According to WC, LiAlS₂ (space group I4̄2d) has a G_VRH of 19.84 GPa, an E_VRH of 52.17 GPa, an elastic modulus C11 of 67.22 GPa, an elastic modulus C12 of 30.39 GPa, an elastic modulus C13 of 42.21 GPa and an elastic modulus C33 of 58.53 GPa. At the r²SCAN level, ZrIrNiAl (space group F4̄3m) shows a heat of formation of -0.82 eV atom⁻¹. At the PBEsol+DMFT level, BaCaCo5Ge4 (space group Cm) shows a maximum dynamically screened moment of a d shell in the paramagnetic state of 0.550 Bohr magnetons, a maximum instantaneous local moment of a d shell of 1.491 Bohr magnetons and a m*/m_band of 1.558. At the r²SCAN level, the Mg₂NbPd₃(110) surface (space group P4/mmm) (10.3 Å thick) shows a γ_surf of 1.53 J/m2. At the HISS+SOC level, the Ba₂Nb₂O₇(110) surface (space group C2/m) (6.2 Å thick) shows an electron affinity χ of 1.63 eV. At the HLE17 level, platinum on the silicon site (Pt_Si) in Cr3Si-type Mo₃Si (1/8 substitution) shows a density of states N(E) averaged over approximately EF ± 0.4 eV of 0.548 states/eV per atom. According to PBEsol, the LaSe₂(001) surface (space group P2₁/c) (16.8 Å thick) has a valence band maximum below the vacuum level of 4.62 eV. At the r²SCAN level, the Sb₄Te₃(112̄0) surface (space group R3̄m) (8.6 Å thick) shows an electron affinity χ of 4.44 eV. According to SevenNet-l3i5 (machine-learned potential), a neutral rubidium vacancy (V_Rb) in RbGaPH (space group P3m1) (36-atom supercell, referenced to the pure elements) has an E_f of 1.18 eV. At the HSE06 level, Ru substituting for Rh in Ti3IrRhIn3 (space group P3) (1 in 6) (remark: doubtful: it includes the strain energy of another functional's geometry) shows a substitution energy E_sub of 0.39 eV. At the SOGGA level, a neutral B interstitial in TaMo2 (space group P-3m1) (36-atom cell, Mo-rich) (remark: doubtful: it includes the strain energy of another functional's geometry) shows an E_f of 1.03 eV. According to r²SCAN, ScPd₄ZnInGa (space group Immm) has a density of states N(E) averaged over approximately EF ± 0.4 eV of 0.348 states/eV per atom and an excess enthalpy over a mechanical mixture of Immm ScPd₄ZnGa₂ and Immm ScPd₄ZnIn₂ of 6.297 meV atom⁻¹. At the r²SCAN level, neutral aluminum on the tungsten site (Al_W) in Nb₂WAlC₂ (space group P6₃mc) (48-site supercell) shows a density of states N(E) averaged over approximately EF ± 0.4 eV of 0.342 states/eV per atom. According to PBEsol, NiAu5In4 (space group C2/m) has a density of states N(E) averaged over approximately EF ± 0.2 eV of 0.422 states/eV per atom. According to LDA, a 2D sheet of CaSb₂F₁₂ (space group C2) (1L) has a valence band maximum below the vacuum level of 10.97 eV. According to r²SCAN, a neutral nitrogen vacancy (V_N) (site 5 of 6) in K₂CdN₁₂ (space group C2/m) (45-site supercell) has a calculated max. energy gap near EF of 2.523 eV and a calculated ε(lowest unoccupied) − ε(highest occupied) of 0.694 eV. At the HSE06 level, Te substituting for S in HgZnC4N4S4 (space group P1) (1 in 8) (remark: doubtful: it includes the strain energy of another functional's geometry) shows a substitution energy E_sub of 0.58 eV. At the r2SCAN-L level, neutral interstitial oxygen (Oᵢ) in Ba₆GaSb₂ (space group P31m) (27-site supercell) shows a density of states N(E) averaged over approximately EF ± 0.4 eV of 0.737 states/eV per atom. At the TASK level, neutral antimony on the palladium site (Sb_Pd) (site 3 of 3) in Ca₂Pd₃Sb₄ (space group I4/mmm) (36-site supercell) shows a density of states N(E) averaged over approximately EF ± 0.4 eV of 0.341 states/eV per atom. At the LDA level, Sn₃S₄Se₂ (space group C2/m) shows a K0 of 40 GPa. At the PBEsol level, a neutral barium vacancy (V_Ba) in Ba₂YbBiO₆ (space group R3̄) (30-site supercell) shows a density of states N(E) averaged over approximately EF ± 0.4 eV of 1.379 states/eV per atom. At the LDA level, Sn substituting for Si (site 2 of 2) in YSi3 (space group I4/mmm) (1 in 24) shows a density of states N(E) averaged over approximately EF ± 0.4 eV of 0.382 states/eV per atom. According to HSE06, Ca substituting for La in La2RuNi3 (space group R-3m) (1 in 8) has a substitution energy E_sub of 0.70 eV. At the r²SCAN level, magnesium on the manganese site (Mg_Mn) in theta-MnN (space group I4/mmm) (1/16 substitution) shows a density of states N(E) averaged over approximately EF ± 0.4 eV of 0.284 states/eV per atom, a spin polarisation of the electronic states near the Fermi level of 4.36 %, a net magnetic moment of the simulation cell (spin only) of 4.434 Bohr magnetons and a maximum site-projected spin moment of 3.466 Bohr magnetons. According to r²SCAN, rhombohedral Y₂Fe₁₇ (space group R3̄m) has an a of 8.557 angstrom and a cell parameter along the c axis of 12.34 angstrom. As measured, it has a = 8.48, c = 12.45 Å ((R) rhombohedral). At the HSE06 level, Zn₂PBr (space group I4̄2d) shows a cell volume per atom of 24.0 Å³/atom. At the r²SCAN level, W substituting for Sb in Cu3SbS4 (space group Pmn21) (1 in 4) shows a density of states N(E) averaged over approximately EF ± 0.4 eV of 0.279 states/eV per atom. According to PBEsol, a neutral iridium vacancy (V_Ir) (12-fold site) in Sc₂Ir₅P₂ (space group P4/mmm) (36-atom supercell, referenced to the pure elements) has an E_f of 2.09 eV. According to PET-OMat-S+D3(BJ) (machine-learned potential), the NaBi₃O₄Br₂(110) surface (space group Amm2) (3.9 Å thick) has a γ_surf of 0.61 J/m2. At the r2SCAN+rVV10 level, Co₂ZnAl₃ (space group P4/mmm) shows a magnetic moment per atom of 0.20 μB/atom. At the HSE06 level, a neutral carbon vacancy (V_C) (site 4 of 6) in HfTi₃Si₂C₆ (space group P3m1) (48-atom supercell, referenced to the pure elements) (remark: doubtful: it includes the strain energy of another functional's geometry) shows an E_f of 2.17 eV. According to PBEsol, TaNi2Al5 (space group I4/mmm) has a K0 of 150 GPa.